Q: What does harmonic transition-state theory on rev-vdW-DF2 give for *CH3C(C)CCH3 + *O → *CH3C(C)CCH2 + *OH on Ru(0001) (remark: this method missed its lab check on barriers)?
A: The log10 of the forward rate constant in site⁻¹ s⁻¹ at 200 °C and unit coverages is -0.5, the log10 of the forward rate constant in site⁻¹ s⁻¹ at 300 °C and unit coverages is 1.8, the log10 of the forward rate constant in site⁻¹ s⁻¹ at 400 °C and unit coverages is 3.4 and the log₁₀(k_−1/s⁻¹), reverse step, per site with θ = 1 for each reacting adsorbate, T = 300 °C is 5.1.

Task: estimate the harmonic transition-state theory on rev-vdW-DF2 result for the reaction Mo(CH2CHCH2)(Cp)* → Mo(CH2CHCH2)* + (Cp)* on Mo(110) (remark: this method missed its lab check on barriers; close to its periodic image, so may depend on the cell's size; DFT didn't follow the whole path).
Answer: log10 of the forward rate constant in s⁻¹ at 200 °C 3.5, log10 of the forward rate constant in s⁻¹ at 300 °C 5.1, log10 of the forward rate constant in s⁻¹ at 400 °C 6.2 and log₁₀(k_−1/s⁻¹), reverse step, per site with θ = 1 for each reacting adsorbate, T = 300 °C 3.6

Task: estimate the harmonic transition-state theory on rev-vdW-DF2 result for the reaction N2H4* → 2 NH2* on Rh(111) precovered with 6.0 Cl per nm² (1.01 nm² cell) (remark: this method missed its lab check on clean surfaces' barriers; the barrier may be too low, as DFT didn't follow the whole path).
Answer: log10 of the forward rate constant in s⁻¹ at 200 °C 7.2, log10 of the forward rate constant in s⁻¹ at 300 °C 8.5, log10 of the forward rate constant in s⁻¹ at 400 °C 9.5 and log₁₀(k_−1/s⁻¹), reverse step, per site with θ = 1 for each reacting adsorbate, T = 300 °C 2.5